Simulation summary

Calculations on randomly distributed Co_Al substitutional defects in Al (Fm$\bar{3}$m) (2.9 per 100 host sites, ferromagnetic initial configuration) with PBEsol yield a typical Co–Co nearest-neighbor distance of 4.32 angstrom, a typical d$_{NN}$(Co→Al) of 2.65 angstrom and a typical Al–Al nearest-neighbor distance of 2.79 angstrom.